Within DFT (r2SCAN), NaBa16Ag7Sc8O32 (space group I4/mmm) is found to have a density of 5.56 g/cm³, an energy above competing phases of 17 meV/atom and a cohesive energy of 5.48 eV/atom.
Within DFT (r2SCAN), Zr2ZnN (space group Cmcm) is found to have a density of 6.97 g/cm³, an energy above competing phases of 27 meV/atom, a cohesive energy of 5.56 eV/atom and a states at Fermi level of 0.48 per eV per atom.
Mg7WO8(O2)4 (space group P1) was studied in DFT (r2SCAN), where its density equals 4.22 g/cm³, its energy above competing phases equals 294 meV/atom and its cohesive energy equals 4.59 eV/atom.
Within DFT (r2SCAN), alpha-ThSi2-type LaGe2 (space group I4_1/amd) is found to have a density of 6.52 g/cm³, an energy above competing phases of 16 meV/atom, a cohesive energy of 4.64 eV/atom and a states at Fermi level of 0.39 per eV per atom. When LaGe2 (I41/amd) is measured, the density is 7.059 g/cm³ (α-ThSi2 type, pycnometric).
Tb4Pd4Tl2H (space group Amm2) (nonmagnetic calculation) was studied in DFT (r2SCAN), where its density equals 10.88 g/cm³ and its states at Fermi level equals 0.551 per eV per atom.
Within DFT (r2SCAN), Lu2CdO4 (space group Fd-3m) is found to have a density of 8.48 g/cm³, an energy above competing phases of 53 meV/atom and a cohesive energy of 6.03 eV/atom.
Within DFT (r2SCAN), calcite-type AlBO3 is found to have a density of 3.60 g/cm³, an energy above competing phases of 2 meV/atom and a cohesive energy of 6.62 eV/atom.
Within r2SCAN+U, GeV3O9 (space group Cc) is found to have a density of 3.24 g/cm³ and an energy above competing phases of 56 meV/atom.